First-principles data

amorphous Si-Sc-O-N (cation ratio Si:Sc = 75:25, N/(N+O) = 0.4) by r²SCAN (remark: a learned potential made the glass) -> energy of formation (E_form) -2.277 eV/atom